DFT results

r2SCAN run on amorphous InGaZnO4, Ga atom (bonded to 4 O; 3.81 Å from the defect) at an O vacancy with one H 3.5 Å away (charge -1; as H on metal; the missing O was bonded to 3 In and 1 Ga; the metals nearest to the vacant site are In at 1.6 Å, In at 1.8 Å, In at 2.2 Å, Zn at 3.5 Å and Ga at 3.6 Å) (remark: not checked against measurements; a learned potential made the glass; metals trap two of the electrons, and in HSE06 such forms are almost never as stable as charge +1; without the cell's charged background, about 0.2 eV higher per unit of positive charge; with the core hole its sign may differ) finished: initial-state Ga 1s binding-energy shift (relative to its element's mean in the defect-free film) = 0.01 eV, initial-state Ga 1s binding-energy shift (relative to the same atom without the defect) = 0.02 eV
HISS run on interstitial O near the interface of SiO2 on Si0.5Ge0.5(001) strained to Si, 0.4 Å into the Si0.5Ge0.5 from interface 1, bonded to 1 Ge + 1 Si at charge 0 (remark: one site in one model; shallow levels aren't counted; includes a wider rearrangement of the stack) finished: stable charge across the gap of Si0.5Ge0.5 = 0.00 e
HSE06 on r2SCAN geometries run on non-crystalline Ga-Zn oxide of metal composition Ga:Zn = 1:2, O atom (bonded to 4 Zn; 3.68 Å from the defect) at an O vacancy (charge +2; the missing O was bonded to 1 Ga and 3 Zn; nearest metals Ga at 1.8 Å, Zn at 2.2 Å, Zn at 2.3 Å, Zn at 2.3 Å and Zn at 3.1 Å) (remark: such values missed their lab check; a learned potential made the glass) finished: quadrupole coupling C_Q of ¹⁷O = -2.35 MHz
transition-state theory on HSE06//r2SCAN+rVV10 with r2SCAN+rVV10's prefactor run on single Au adatom on monolayer h-BN under 1.5% of biaxial tension (remark: the same calculation in r2SCAN+rVV10 missed its lab check on barriers; only a scale, as the barrier is under 3 kT) finished: rate per path of hopping in the easiest direction (25 °C) = 4.2e+11 s⁻¹, rate per path of hopping in the easiest direction (100 °C) = 5.2e+11 s⁻¹, rate per path of hopping in the easiest direction (250 °C) = 6.7e+11 s⁻¹, rate per path of hopping in the easiest direction (400 °C) = 7.7e+11 s⁻¹
LAK with a full core hole on r2SCAN geometries run on amorphous In-Zn oxide (In:Zn = 1:2), O atom (neighbours Zn at 1.91 Å (which has 4 O), Zn at 2.00 Å (5 O), In at 2.11 Å (6 O), Zn at 2.40 Å (5 O)), defect-free, quenched sample 3, 1 eV broadening, energy scale calibrated to ZnO's measured peak (remark: not checked against measurements; a learned potential made the glass) finished: peak cross-section of the O K-edge absorption (1st of 2 peaks) = 1.03 Mb, peak cross-section of the O K-edge absorption (2nd of 2 peaks) = 0.89 Mb
HSE06+D3(BJ)//r2SCAN+rVV10 run on supported Ru_2 cluster on surface-fluorinated α-Al₂O₃(0001) carrying 15.3 bridge-bonded F atoms/nm², lowest form found, unreacted with the surface (remark: the same calculation in r2SCAN+rVV10 missed its lab check) finished: binding energy per atom against isolated adatoms (positive if bound) = 0.91 eV, energy to detach one atom as an isolated adatom = 1.82 eV, binding energy per atom against free atoms (positive if bound) = 1.22 eV
rev-vdW-DF2 run on reaction Ir(CH2CHCHCH2)(Cp)* → Ir(cyclo[CCHCHCHCH])(CH2CHCHCH2)* + H* on Ir(211) finished: C-H distance in the transition state (breaking bond) = 1.53 Å, magnitude of the transition state's imaginary frequency (rigid slab) = 870 cm-1, net Bader charge on the adsorbate in the transition state = -0.25 e, zero-point correction to the forward barrier = -0.15 eV
r2SCAN ΔSCF on r2SCAN+rVV10 geometries run on clean In₀.₅Ga₀.₅As(110) surface, Cl atom (bonded to In of the surface) of reacted HCl (split into Cl (on In) and H (on As)), coverage 0.69 per nm² (remark: not checked against measurements; the alloy is an ordered stand-in; other products may be lower) finished: core-level Cl 2p3/2 binding-energy shift (relative to Cl bonded to H in gaseous HCl) = -5.04 eV, initial-state part of the Cl 2p3/2 shift (relative to Cl bonded to H in gaseous HCl) = -1.72 eV, final-state (screening) part of the Cl 2p3/2 shift (relative to Cl bonded to H in gaseous HCl) = -3.32 eV
r2SCAN run on Ni₃Al (trinickel aluminide) (Pm3̄m, No. 221), V_Ni–Br complex (remark: not checked against measurements; run without spin, though r2SCAN would give the crystal moments; the small cell strains the interstitial, raising its energy) finished: log10 of the vacancies per host atom needed to trap half of the Br (100 °C) = -63.3, log10 of the vacancies per host atom needed to trap half of the Br (400 °C) = -35.5, log10 of the vacancies per host atom needed to trap half of the Br (800 °C) = -22.6
r2SCAN+rVV10 with HSE06 band edges run on Al4Sb3As (P-43m), Cd on Al's site, an ordered alloy, in the growth that favours it most, with chemical potentials relative to the elements of 0 eV for Cd and -0.32 eV for Al (remark: not checked against measurements) finished: formation energy with Fermi level at valence band top (charge -1) = 1.18 eV, formation energy with Fermi level in mid gap = 0.47 eV
HSE06 run on substitutional W on an Ga site near the amorphous Al₂O₃/amorphous InGa₃Zn₂O₈ interface, 0.6 Å into the amorphous InGa3Zn2O8 from interface 1, at a site bonded to 4 O (remark: one site in one model; this method missed its lab check) finished: isotropic W-183 hyperfine coupling of the atom with the most spin (charge state +2) = 604.7 MHz
r2SCAN with semicore states run on non-crystalline Ga₂O₃, Ga atom (bonded to 5 O at 1.90 to 2.19 Å), defect-free, quenched sample 7 (remark: such values missed their lab check; a learned potential made the glass) finished: quadrupole coupling C_Q of ⁷¹Ga = 6.4 MHz